Calculated properties

When wurtzite AlN with 8.33% Mg and 8.33% Sn on the cation sublattice (zero external stress, random alloy modelled by one Al40Mg4Sn4N48 SQS) is calculated with r2SCAN+rVV10 (remark: this method missed its lab check), the kt² is 8.3 %. When Ar trapped at a vacancy of Ti in TiN in Fm-3m (Ar next to 6 N and 12 Ti) is calculated with r2SCAN, the Bader charge on Ar is -0.17 e and the Bader atomic volume of argon is 13.5 Å3. We ran r2SCAN on heavily doped β-Ga2O3 (C2/m) in which Ti occupies 2.5% of the Ga positions (N_Ti = 9.5×10²⁰ cm⁻³) (neutral impurity under periodic boundary conditions, site surrounded by 6 O, cell held at the undoped r2SCAN lattice, without spin-orbit coupling) (remark: not checked against measurements; dopant states pin the Fermi level, so the carrier count is an estimate) and found that its dopant-induced VB edge shift (host-core reference) is -0.014 eV, its band-unfolding weight of the VBM state is 99 %, its atom-projected weight of Ti at the valence band edge EV is 0.1 %, its spin splitting at the top of the valence band (E_minority − E_majority) is -0.001 eV, its dopant-induced CB edge shift (host-core reference) is 0.074 eV and its Bloch spectral weight of the CB edge is 97 %. We ran LAK + Boltzmann transport with a constant relaxation time on half-Heusler BiNiMg in F-43m (r2SCAN-optimized geometry) (remark: the same calculation in r2SCAN missed its lab check on Hall coefficients for a constant mean free path) and found that its low-field ordinary Hall constant at 295 K (positive if hole-like) is 1.78 ×10⁻¹⁰ m³/C. When an O atom (bonded to 3 In and 1 Ga; to 2 In and 1 Ga without the defect; 3.28 Å from the defect) at interstitial H (charge -1; as a hydroxyl; nearest metals Ga at 2.4 Å, In at 2.5 Å, In at 2.7 Å, In at 2.9 Å and In at 3.1 Å) in amorphous form of InGaZnO4 is calculated with LAK on r2SCAN geometries (remark: such values missed their lab check; a learned potential made the glass; metals trap two of the electrons, and in HSE06 such forms are almost never as stable as charge +1; includes a lasting rearrangement of the glass), the nuclear quadrupole coupling constant C_Q of ¹⁷O is -2.30 MHz. We ran DD-r2SCAN on a boron–nitrogen divacancy in BN in F-43m (charge-state-specific ground-state geometry) (remark: not checked against measurements) and found that its lowest principal elastic dipole moment at charge -2 and EF = Ev (positive sign: defect expands the lattice) is -0.8 eV, its median eigenvalue of Pij for q = -2 and EF = Ev (positive = lattice expansion) is -0.8 eV and its elastic dipole tensor, max. principal value (q = -2, EF at VBM, > 0 for expansion) is 0.4 eV. We ran r2SCAN on the metal atom (of those within 4 Å) whose 1s level changes most at an O vacancy (charge +2) in amorphous Ga-Zn-O with Ga:Zn = 1:5 (remark: such values missed their lab check; a learned potential made the glass; some sites include a lasting rearrangement of the glass) and found that its average absolute value of e²qQ/h (C_Q) for ⁶⁷Zn at 7 such sites occupied by zinc is 49.2 MHz, its minimum magnitude of the ⁶⁷Zn quadrupolar coupling constant C_Q over 7 sites where that atom is Zn is 28.4 MHz, its 7-site maximum of the magnitude of C_Q = eQV_zz/h for Zn-67 where the atom in question is Zn is 57.4 MHz and its variability (1 SD) in the magnitude of the ⁶⁷Zn QCC (C_Q) across 7 Zn-occupied sites is 9.5 MHz. We ran PBEsol on the anatase polymorph of TiO2 with 4 Al and 4 Ta incorporated substitutionally at Ti sites for every 8 formula units (lowest-energy configuration found, relaxed to zero stress, space group P2/c, parent anatase axes with a ≤ b) (remark: the same calculation in PBEsol on the r2SCAN+rVV10 structure missed its lab check) and found that its ion-clamped dielectric constant in the a direction is 4.04, its ε^∞_bb is 4.04 and its clamped-ion dielectric constant in the c direction is 4.17. We ran r2SCAN+rVV10 on the 180° domain wall parallel to (11-20) in CuBr (wurtzite, P6_3mc) (inversion domain boundary of armchair type, -3% equibiaxial strain ⊥ c) and found that its average copper bond length within a domain is 2.416 Å and its mean bond length of Cu at the wall is 2.444 Å. We ran r2SCAN-D4//ωB97X-D3(BJ) on gaseous BiH (name: bismuth monohydride) (remark: not checked against measurements) and found that its IE_v is 8.25 eV, its electron affinity (vertical) is 1.18 eV, its EA_ad is 1.20 eV and its anion VDE is 1.19 eV. We ran r2SCAN with half a core hole on an O atom (neighbours In at 2.06 Å (which has 6 O), In at 2.06 Å (6 O), In at 2.10 Å (6 O)) in amorphous In2O3 (defect-free, quenched sample 3, 1 eV broadening, energy scale calibrated to ZnO's measured peak) (remark: such values missed their lab check; a learned potential made the glass) and found that its oxygen K-edge photoabsorption onset (defined by σ reaching 0.25 Mb) is 531.07 eV, its centre of gravity of the oxygen K-edge X-ray absorption spectrum over 528–548 eV is 538.61 eV, its energy position of peak 1 of 2 in the O K-edge X-ray absorption near-edge structure is 533.7 eV and its energy of the 2nd of 2 maxima in the oxygen K-edge X-ray absorption spectrum is 540.2 eV. We ran optB88-vdW//rev-vdW-DF2 on the reaction Mo(CH2CHCH2)Cp(CO)2(g) + 5 NH3(g) → Mo(s) + CH2CCH2(g) + 5 HCN(g) + 2 CO(g) + 8 H2(g) (remark: this method missed its lab check, putting depositions too far uphill) and found that its reaction energy from total electronic energies is 13.17 eV, its reaction free energy ΔG(T = 200 °C, pi = 1 bar for each gas) is 4.44 eV, its reaction free energy ΔG(T = 300 °C, pi = 1 bar for each gas) is 3.05 eV and its reaction free energy ΔG(T = 400 °C, pi = 1 bar for each gas) is 1.64 eV. We ran r2SCAN+rVV10 on the band of the Si-H stretch of SiH bonded to B and two Si (one mode per cell) at the reacting site after the step BH3(g) → BH2* + H* (at the two atoms of one dimer (bare Si and bare Ge)) on otherwise H-covered Si(001)-2×1 (2.4 nm² cell) (remark: the product may have lower forms) and found that its mean bond distance of the stretching bonds is 1.500 Å and its longitudinal Cartesian force constant between the bonded atoms is 15.3 eV/Å². We ran transition-state theory on rev-vdW-DF2//r2SCAN+rVV10 on tetrakis(ethylmethylamido)hafnium adsorbed on a full inhibitor layer of acetylacetone (enol) (bound by Hacac → C5H7O2* + ½ H2; 2.7 per nm²) on pristine Cu(111) (in-plane cell area 1.48 nm²) (remark: not checked against measurements; the inhibitors move aside, over an unknown barrier; with estimated vibrations) and found that its Arrhenius activation energy of molecular desorption at 250 °C is 0.96 eV, its log10 of the molecular desorption rate constant in s⁻¹ at 150 °C is 9.7 and its log10 of the molecular desorption rate constant in s⁻¹ at 250 °C is 11.9. We ran r2SCAN+rVV10 on vacancy-compensated Si-doped Al0.67Sc0.33N in the layered hexagonal phase, kept flat, with 6.25% Si and 2.08% vacancies per cation site (zero external stress, random alloy modelled by one Al28Sc16Si3N48 SQS) (remark: the same calculation in HSE06 missed its lab check) and found that its calculated band gap Eg (counting any defect levels) is 1.78 eV. We ran HSE06 on a Mn dopant on a Si site in 3C-SiC in F-43m (charge-state-specific ground-state geometry) (remark: not checked against measurements) and found that its acceptor ionization energy (0/−) is 1.63 eV, its pressure coefficient of the (0/-1) transition level relative to the valence band maximum is 13 meV/GPa and its d(EC − ET)/dp, 0/-1 level is -15 meV/GPa. We ran LAK on r2SCAN geometries on an O atom (bonded to 3 In; to 4 In without the defect; 2.69 Å from the defect) at an O vacancy holding one H (charge +1; as H on metal; the missing O was bonded to 3 In and 1 Ga; nearest metals In at 2.1 Å, In at 2.4 Å, In at 2.5 Å, Ga at 3.2 Å and Ga at 3.4 Å) in amorphous In-Ga-O with In:Ga = 3:1 (remark: such values missed their lab check; a learned potential made the glass; includes a lasting rearrangement of the glass) and found that its nuclear quadrupole coupling constant C_Q of ¹⁷O is 4.63 MHz. We ran r2SCAN on HSE06 geometries on a Fe dopant on a Ga site complexed with a N monovacancy in hexagonal GaN (charge +1, spin 5/2, about Cs symmetry, nucleus: Ga with 3 N at 1.93 to 1.94 Å, 3.21 Å from the atom with the most spin, mean of 2 alike) (remark: the isotropic part lacks core polarization; in a test radical the isotropic part was over 25% off the all-electron value) and found that its isotropic hf interaction constant a of ⁶⁹Ga is 25.4 MHz and its ⁶⁹Ga anisotropic hyperfine parameter b (A∥ = a + 2b) is 2.51 MHz. We ran ωB97M-V//ωB97X-D3(BJ) on the dissociation of SnFBr⁻ into SnBr and F⁻ in the gas phase (remark: not checked against measurements) and found that its ΔE_diss(0 K) is 3.12 eV. We ran transition-state theory on r2SCAN+rVV10 on one H2O molecule in amorphous SiOₓ with x = 1.75 (modelled as Si40O70) (at one cell's bottleneck, in a ring of 7 Si and 6 O atoms, centred 1.98 Å from the nearest atom of the undisturbed glass, closest contact H to O 1.80 Å) (remark: not checked against measurements; the glass is a bond-switching model; may hold only below about 10^3 Pa; uncertain by an order of magnitude or more; a real film may be far more permeable) and found that its cell-specific log10 permeability (mol/(m s Pa), dilute gas, T = 25 °C) is -22.5. We ran transition-state theory on HSE06-D3(BJ)//r2SCAN+rVV10 on the reaction O-H* + Ta(NtBu)(NMe2)3 → O-Ta(NtBu)(NMe2)2* + HNMe2 (Ta(NtBu)(NMe2)3 = (tert-butylimido)tris(dimethylamido)tantalum) on methylated amorphous SiO2 (a model of SiOCH), with 2.8 Si-CH3 and 1.4 OH per nm² (1.45 nm² cell, gas at 10 Pa) (remark: r2SCAN+rVV10 missed its lab check on sticking probabilities; an upper limit; no saddle was found; one patch of a glass that a learned potential made; the slab may have a lower form) and found that its base-10 logarithm of the reactive sticking coefficient, 250 °C is 0.0. When splitting of chemisorbed Al(CH3)3F into adsorbed Al(CH3)3 and a fluorine adatom on Al-terminated RuAl(100) is calculated with rev-vdW-DF2 (remark: this method puts whole depositions too far uphill), the reaction energy E_rxn, non-interacting separate adsorbates is 0.20 eV. When a freestanding 0.63 nm thick membrane with (100) surface orientation, made of W in Im-3m (thickness 4 ML, temperature 300 K, current direction [001]) is calculated with PBEsol + non-self-consistent spin-orbit coupling on rescaled r2SCAN geometries (remark: not checked against measurements; functionals differ widely on its moments), the G_ball/W (ΔEF = -0.2 eV) is 5.65 G₀/nm, the G_ball/W (ΔEF = -0.1 eV) is 6.04 G₀/nm, the G_ball/W (ΔEF = +0.1 eV) is 7.10 G₀/nm and the G_ball/W (ΔEF = +0.2 eV) is 6.90 G₀/nm. We ran r2SCAN on HSE06 geometries on the Ta interstitial in β-Si3N4 in P63/m (charge +1, spin 1, about S6 symmetry, nucleus: Ta with 6 N at 2.40 to 2.41 Å, part of the defect and with the most spin) and found that its spin density integrated over the atom's Voronoi cell is 1.482 electrons.